tetragonal NaLiAsPN4 (space group I-4), Va_{Li} (q = 0) center, 32 atoms per supercell by r2SCAN+D4 → net spin magnetic moment per cell 1 μ_B, largest on-site spin moment 0.100 μ_B
tetragonal K2TaSbO6 (space group P4/mmm), N_{O} center (next to 2 Ta), 16.7% N substitution by DFT-LDA → net spin magnetic moment per cell 0.998 μ_B, largest on-site spin moment 0.282 μ_B
monoclinic ordered InP0.2As0.8 (space group Cm), Va_{In} (q = 0) center (site 2 of 5), 30 atoms per supercell by DFT (PBEsol) (remark: doubtful: the moment doesn't fit the electron count, so bands are partly filled on this k-mesh) → net spin magnetic moment per cell 0.825 μ_B, largest on-site spin moment 0.068 μ_B
orthorhombic Sc2GaN3 (space group Immm), C_{N} center (site 1 of 2), 1/15 substitution by PW91 (remark: doubtful) → net spin magnetic moment per cell 0.188 μ_B, largest on-site spin moment 0.070 μ_B